a-InGaZnO$_{4}$ (cooling rate 3 K/ps), O atom (bonded to 2 Ga and 2 Zn at 1.89 to 2.13 Å), defect-free, quenched sample 3; LAK on r²SCAN geometries (remark: such values missed their lab check; a learned potential made the glass); ¹⁷O quadrupole coupling C_Q (eQV_zz/h) 2.39 MHz